- amorphous WO3 with 4.1 OH/nm² (model of the native oxide on W), reaction O-H* + Ru(EtCp)2 → O-Ru(EtCp)* + EtCpH (Ru(EtCp)2 = bis(ethylcyclopentadienyl)ruthenium) at a full inhibitor layer of trimethoxy(propyl)silane (bound by Si(nPr)(OMe)3 + H* → SiC5H13O2* + CH4O; 2.0 per nm²), 1.46 nm² supercell: rev-vdW-DF2//r2SCAN+rVV10 (remark: not checked against measurements; a surface atom is drawn up, over an unknown barrier; one patch of a glass that a learned potential made) reaction energy (from the separated reactants to the adsorbed products) 2.38 eV, reaction energy (from the separated reactants to the separated products) 2.32 eV
- indium zinc oxide (amorphous, 1 In per 2 Zn), O atom (bonded to 2 In and 2 Zn; 3.56 Å from the defect) at an O vacancy holding one H (charge -1; as H on metal; the missing O was bonded to 2 In and 2 Zn; nearest metals Zn at 1.9 Å, Zn at 2.0 Å, In at 2.2 Å, In at 2.4 Å and Zn at 3.3 Å): DFT (r2SCAN) (remark: not checked against measurements; a learned potential made the glass; it may ionize in a larger cell; metals trap two of the electrons, and in HSE06 such forms are almost never as stable as charge +1; without the cell's charged background, about 0.2 eV higher per unit of positive charge; with the core hole its sign may differ) initial-state O 1s binding-energy shift (relative to its element's mean in the defect-free film) 0.13 eV, initial-state O 1s binding-energy shift (relative to the same atom without the defect) -0.02 eV
- second transition state in the aqueous cleavage of the Si-C bond of Si(OSiH3)3-CH3 (a cluster model of a low-k organosilicate) by water (helped by ethylenediamine), 3 further explicit waters, etchant at 1 mol/L, associative path; at this point: Si-C breaks and H transfer: ωB97M-V/SMD//B3LYP-D4 Si-C Wiberg bond order (bond to the leaving group) 0.23, intrinsic atomic orbital charge on the central Si 1.86 e, intrinsic atomic orbital charge on the leaving C -1.01 e
- graphite(0001), one impact of a neutral 36 eV Ar atom, incident along the normal, on a line that passes 0.70 Å from C at the top and 0.72 Å from C at the top, slab at 0 K, depths below the host's highest atom, negative above it: r2SCAN molecular dynamics (remark: one trajectory, not a mean) gain in potential energy (at 225.5 fs) 14.87 eV
- gas-phase reaction FeCp2 + H2O → FeCp(OH) + CpH: ωB97M-V//PBE0-D3(BJ) (remark: not checked against measurements; unsure, as CCSD(T) disagrees) reaction enthalpy at 298 K 116.5 kJ/mol, Gibbs energy of reaction at 298 K and 1 bar 88 kJ/mol, Gibbs energy of reaction at 500 K and 1 bar 69 kJ/mol, Gibbs energy of reaction at 700 K and 1 bar 50 kJ/mol
- InAs (F-43m) with 6.25% of the As atoms replaced by Te (1.1×10²¹ cm⁻³), periodic impurity array (q = 0), undoped r2SCAN+rVV10 latt. params., w/o SOC: DFT (r2SCAN) (remark: the same calculation in HSE06 missed its lab check; the sampled k-points may miss some valleys) Fermi level above the valence band edge 1.610 eV, rise of the absorption edge 1.602 eV, optical effective mass of the electrons 0.255 m_e, unscreened plasma energy 2.45 eV
- amorphous InGaZnO4 (cooled at 3 K/ps), O atom (bonded to 2 In and 2 Zn; 3.05 Å from the defect) at interstitial H (charge -1; as a hydroxyl; nearest metals In at 2.5 Å, Zn at 2.6 Å, In at 2.6 Å, Ga at 2.8 Å and Zn at 2.8 Å): DFT (r2SCAN) (remark: such values missed their lab check; a learned potential made the glass; it may ionize in a larger cell; metals trap two of the electrons, and in HSE06 such forms are almost never as stable as charge +1) quadrupole coupling C_Q of ¹⁷O -1.64 MHz, field-gradient asymmetry η 0.16
- FSG (SiOF) with 7 at.% F (modeled as Si36F8O68), one Kr atom, energetically preferred site in one glass model, centered 3.3 Å from the nearest atom of the unperturbed network, closest approach Kr–F at 3.32 Å: r2SCAN+rVV10 (remark: not checked against measurements; the glass is a bond-switching model) solution energy (from the free gas, negative if bound) -0.31 eV, zero-point correction to the solution energy 0.01 eV
- amorphous HfO2 capacitor with TiN(001) electrodes and 5.2 excess O atoms per nm², N atom (bonded to 5 Ti at 2.04 to 2.17 Å; in the electrode's outer plane) in a stack: DFT (r2SCAN) (remark: one small model of the interface; the stack has a lower, rebuilt form) Bader charge of N (ground state) -1.68 e
- amorphous mixed oxide of indium, gallium and zinc in the atomic proportions 1:1:2, Zn atom (neighbours O at 1.87, 1.91 and 1.99 Å; H at 1.74 Å; nearest metal Ga at 2.98 Å; 1.74 Å from the defect) at an O vacancy holding two H (charge +2; as one H on metal and a hydroxyl; the missing O was bonded to 2 In and 2 Zn; nearest metals Zn at 1.8 Å, In at 2.1 Å, In at 2.4 Å, Zn at 3.0 Å and Ga at 3.4 Å): DFT (r2SCAN) (remark: such values missed their lab check; a learned potential made the glass; the sign means little, as η is near 1) quadrupole coupling C_Q of ⁶⁷Zn 19.5 MHz, field-gradient asymmetry η 0.90
- CH3CH2OH* → CH2CH2OH* + H* on Rh(111) precovered with 9.9 CO/nm², surface cell area 1.01 nm²: rev-vdW-DF2 (remark: this method missed its lab check on clean surfaces' barriers) activation barrier from the adsorbed reactant 0.92 eV, reverse activation barrier from the separately adsorbed products 0.38 eV, energy of the transition state less that on the clean surface, both relative to the gas 0.27 eV
- beta-gallia, Pb on the Ga site, global-minimum configuration found for each charge state: hybrid DFT (HSE06) (remark: not checked against measurements) lowest principal value of the elastic dipole (positive if it expands the crystal) (charge -1, Fermi level at the valence band top) 20.2 eV, middle principal value of the elastic dipole (positive if it expands the crystal) (charge -1, Fermi level at the valence band top) 21.5 eV, highest principal value of the elastic dipole (positive if it expands the crystal) (charge -1, Fermi level at the valence band top) 26.3 eV